Computed values

Within PBEsol, monoclinic ordered CdS0.1Se0.8Te0.1 in Cm is found to have a mean distance from the Cd site to its 4 nearest neighbours of 2.645 Å.

Within PBE, monoclinic ordered CdSe0.25Te0.375S0.375 in Pm is found to have a mean distance from the Cd site to its 4 nearest neighbours of 2.713 Å.

monoclinic Sn2CdGeO4 in Cm was studied in rev-vdW-DF2, where its mean distance from the Cd site to its 4 nearest neighbours equals 2.245 Å.

Within PBEsol, monoclinic ordered Cd0.5Zn0.5S0.25Te0.75 in Pm is found to have a mean distance from the Cd site to its 4 nearest neighbours of 2.727 Å.

MgCd3S4 in Pm was studied in r2SCAN, where its mean distance from the Cd site to its 4 nearest neighbours equals 2.545 Å.

monoclinic InCd2AgSe4 in Cm was studied in PBE, where its mean distance from the Cd site to its 4 nearest neighbours equals 2.684 Å.

monoclinic CdSnSi2O6 in C2/c was studied in r2SCAN, where its mean distance from the Cd site to its 4 nearest neighbours equals 2.269 Å.

monoclinic CdSn5O6 in Pm was studied in r2SCAN+D3(BJ), where its mean distance from the Cd site to its 4 nearest neighbours equals 2.274 Å.

Within PBE, MgCd3S3Se in Pm is found to have a mean distance from the Cd site to its 4 nearest neighbours of 2.594 Å.

monoclinic ordered CdS0.75Se0.25 in Pm was studied in r2SCAN, where its mean distance from the Cd site to its 4 nearest neighbours equals 2.573 Å.